DFT results

At the PBEsol+DMFT level, orthorhombic PtZnCo7 (Imm2, orthorhombic) shows a largest long-lived d-shell local moment in the paramagnetic state of 0.892 μ_B, a largest instantaneous d-shell magnetic moment of 1.634 μ_B and a QP mass enhancement of 2.352.